HSE06 hybrid DFT gives Cs₃NaSe₂ (No. 72) a calculated least direct gap of 2.82 eV and a calculated band gap with spin-orbit coupling of 2.74 eV.
HSE06 hybrid DFT predicts that Rb₂SrP₂O₇ (No. 15) has a calculated least direct gap of 6.59 eV and a calculated band gap with spin-orbit coupling of 6.59 eV.